Computed values

crystal  space group  system  theory  remark  theoretical E_gap [eV]
Sr2MnMoO6  #87  -  vdW-DF-cx  doubtful  0.00
Cu6SnWSe8  #216  -  HSE06  -  1.12
AuI (gold(I) iodide)  #63  -  rev-vdW-DF2  -  1.39
NbWAu8  #83  -  PBEsol  -  0.00
MnB4 (manganese tetraboride)  #71  +1.2% biaxial strain in the (100) plane  v2-sregTM  -  0.00
Pb2SnHgTe4  #65  -  vdW-DF-C09  -  0.00
Ni5IrGe3  #38  -  r2SCAN  -  0.00
MoNbSe2Te2  #156  -  LDA  -  0.00
TiAuNiGa  #216  on the lattice of TiPdNiGa  r2SCAN  -  0.00
Pt3Mg  #139  -  WC  -  0.00
Zn4S3Te  Pm  -  HSE06  -  1.91
Ni3O4  #65  -1.5% biaxial strain in the (001) plane  PBEsol  -  0.00